DFT results

With DFT-HSE06, we obtain for MgCdZn2Te4 (Amm2) a calculated energy gap of 2.1 eV.
Calculations on Ca2SF2 (P-3m1) (+4.5% [0001]/[1-100] shear strain) with DFT-r2SCAN yield an E_strain of 5.538 meV per atom and a σ_shear of 2.267 GPa.